Calculated properties

RPBE run on isolated Mg adatom on the bare RuO2(110) surface, unreacted with the surface (remark: the same calculation in r2SCAN+rVV10 missed its lab check; the slab's magnetism may be an artefact) finished: energy required to remove the adatom from the surface to vacuum as a free atom = 2.51 eV
rev-vdW-DF2 run on single Pd adatom on bare rutile TiO2(110), unreacted with the surface (remark: the same calculation in r2SCAN+rVV10 missed its lab check; depends on the slab's thickness) finished: energy required to remove the adatom from the surface to vacuum as a free atom = 1.67 eV
PBEsol run on isolated Sn adatom on the bare RuAl(110) surface, unreacted with the surface (remark: the same calculation in r2SCAN+rVV10 missed its lab check; the program warned about an electronic state) finished: energy required to remove the adatom from the surface to vacuum as a free atom = 4.77 eV
RPBE run on Re_1 on Pt(111), unreacted with the surface (remark: the same calculation in r2SCAN+rVV10 missed its lab check) finished: energy required to remove the adatom from the surface to vacuum as a free atom = 4.52 eV
HSE06+D3(BJ)//r2SCAN+rVV10 run on single Zn adatom on 4H-SiC(0001) with one H bonded to each top Si atom, unreacted with the surface (remark: the same calculation in r2SCAN+rVV10 missed its lab check) finished: energy required to remove the adatom from the surface to vacuum as a free atom = 0.24 eV
RPBE run on one Ag atom adsorbed on (2×1)-O/W(110) with 1/2 ML O at 3-fold hollow sites, unreacted with the surface (remark: the same calculation in r2SCAN+rVV10 missed its lab check) finished: energy required to remove the adatom from the surface to vacuum as a free atom = 1.62 eV
RPBE run on Re_1 on Ag(111), unreacted with the surface (remark: the same calculation in r2SCAN+rVV10 missed its lab check) finished: energy required to remove the adatom from the surface to vacuum as a free atom = 1.44 eV
r2SCAN+rVV10 run on single Mn adatom on clean tetragonal W2N(001) (β-Mo2N structure), incl. any reaction with the surface (remark: this method missed its lab check; it reacts with the surface, and a lower structure may well be missing; the slab's magnetism may be an artefact; the surface is metastable, as it has a lower form) finished: energy required to remove the adatom from the surface to vacuum as a free atom = 3.82 eV
PBEsol run on single Ir atom adsorbed on the bare (001) surface of monoclinic WO3, unreacted with the surface (remark: the same calculation in r2SCAN+rVV10 missed its lab check; an atom lies within the surface) finished: energy required to remove the adatom from the surface to vacuum as a free atom = 4.75 eV
rev-vdW-DF2 run on isolated Mo adatom on the bare InP(110) surface, incl. any reaction with the surface (remark: the same calculation in r2SCAN+rVV10 missed its lab check; an atom lies within the surface; it reacts with the surface, and a lower structure may well be missing) finished: energy required to remove the adatom from the surface to vacuum as a free atom = 4.89 eV
HSE06+D3(BJ)//r2SCAN+rVV10 run on single Au adatom on β-Si3N4(10-10) with 4.5 NH2 and 4.5 NH per nm², unreacted with the surface (remark: the same calculation in r2SCAN+rVV10 missed its lab check; may include a change of the surface itself) finished: energy required to remove the adatom from the surface to vacuum as a free atom = 1.15 eV
r2SCAN+rVV10 run on a single Ag adatom on monolayer MoSe2, unreacted with the surface (remark: this method missed its lab check) finished: energy required to remove the adatom from the surface to vacuum as a free atom = 0.84 eV
HSE06+D3(BJ)//r2SCAN+rVV10 run on single Mg atom adsorbed on bare Si(100) in the p(2×2) asymmetric-dimer reconstruction, unreacted with the surface (remark: the same calculation in r2SCAN+rVV10 missed its lab check; may include a change of the surface itself) finished: energy required to remove the adatom from the surface to vacuum as a free atom = 2.03 eV